Calculated properties

## wurtzite GaN (P6_3mc, no. 186), Fe_Ga–Li_i, charge 0, Cs symmetry, local vibrational mode: the 6th highest of 6, in a phonon gap
r2SCAN results
remark: its lab check passed, but had no case like this
harmonic vibrational frequency: 470 cm-1
harmonic frequency with ⁶Li replacing ⁷Li at the defect's Li site: 498 cm-1

## amorphous form of In2O3, O atom (bonded to 3 In; 3.96 Å from the defect) at interstitial H (charge -1; as H on metal; nearest metals In at 1.9 Å, In at 2.7 Å, In at 2.9 Å, In at 3.1 Å and In at 3.2 Å)
HSE06 on r²SCAN geometries results
remark: such values missed their lab check; a learned potential made the glass; usually not the lowest form at this charge
nuclear quadrupole coupling constant C_Q of ¹⁷O: 5.11 MHz

## amorphous In-Zn oxide (In:Zn = 1:3), O atom (bonded to 4 Zn at 1.97 to 2.08 Å), defect-free, quenched sample 6
r²SCAN with semicore states results
remark: such values missed their lab check; a learned potential made the glass
nuclear quadrupole coupling constant C_Q of ¹⁷O: -2.42 MHz

## aqueous cleavage of the Si-O bond of SiH(SiH3)2-OH (a cluster model of silicon) by OH⁻, 3 additional explicit water molecules, 1 M etchant, associative mechanism
ωB97M-V/SMD//B3LYP-D4 results
remark: this method missed its lab check
ΔG‡(25 °C, largest rise from reactants or any earlier minimum): 48.4 kJ/mol
log10 of the Eyring rate constant per bond (s⁻¹) at 25 °C and 1 M etchant: 4.3
log k_2 (Eyring, per bond, k_2 in M⁻¹ s⁻¹, 25 °C, infinite dilution): 6.7

## clean Si(001)-2×1, reaction H2Se(g) → SeH* + H* (dissociative adsorption) at facing atoms of two dimer rows (bare Si and bare Si), 2.36 nm² cell
r²SCAN+rVV10 results
remark: not checked against measurements; a state with two lone dangling bonds may have a lower, spin-polarized form
reaction energy ΔE, separated reactants → product: -2.54 eV

## rocksalt MgO/ZnO (110) superlattice, 2 and 2 cation planes in turn, stress-free, space group Pmmn, pseudocubic axes a ≤ b
PBEsol on r²SCAN+rVV10 geometries results
remark: this method missed its lab check
aa component of the electronic dielectric tensor: 4.02
ε_∞ along b: 4.02
c-axis electronic dielectric constant: 4.20

## amorphous ternary oxide containing gallium and zinc in a mole ratio of 1 to 2, O atom (bonded to 4 Zn at 1.91 to 2.05 Å), defect-free, melt-quenched sample 3
LAK on r²SCAN geometries results
remark: such values missed their lab check; a learned potential made the glass
nuclear quadrupole coupling constant C_Q of ¹⁷O: -1.63 MHz

## Si–C bond cleavage in the SiC or SiCO cluster model SiF3-CH2CH2SiH3 by OH⁻ in aqueous solution, 3 additional explicit water molecules, 1 M etchant, associative mechanism
ωB97M-V/C-PCM//B3LYP-D4 results
remark: this method missed its lab check; the change with temperature is unreliable
log10 of the Eyring rate constant per bond (s⁻¹) at 80 °C and 1 M etchant: -8.0